{"formula": "HfN3NbZr (110)", "sg": "I4mm", "case": "8.9 Å film", "xc": "r2SCAN", "remark": "doubtful: it includes the strain energy of another functional's geometry", "E_surf [J/m2]": 1.37}
{"formula": "AuCuSn2", "sg": "Pnnm", "case": "(001) surface, 8.6 Å film", "xc": "SevenNet-l3i5 (machine-learned potential)", "E_surf [J/m2]": 0.55}
{"formula": "Al3P2As", "sg": "Imm2", "case": "(010) surface, 5.9 Å film", "xc": "CHGNet 0.3.0 (machine-learned potential)", "E_surf [J/m2]": 0.57}
{"formula": "IrO4W (010)", "sg": "Cmmm", "case": "6.7 Å film", "xc": "PBEsol", "E_surf [J/m2]": 1.21}
{"formula": "O4SnTi (100)", "sg": "I-4m2", "case": "3.9 Å film", "xc": "rigid-ion Morse (force field)", "E_surf [J/m2]": 1.59}
{"formula": "ScAu2In", "sg": "Fm-3m", "case": "(110) surface, 4.7 Å film", "xc": "PBEsol", "E_surf [J/m2]": 1.06}
{"formula": "B1 PbSe (001)", "case": "6.2 Å film", "xc": "SCAN", "remark": "doubtful: it includes the strain energy of another functional's geometry", "E_surf [J/m2]": 0.17}
{"formula": "B11 CuTi (001)", "case": "5.9 Å film", "xc": "PBEsol", "remark": "doubtful: it includes the strain energy of another functional's geometry", "E_surf [J/m2]": 2.91}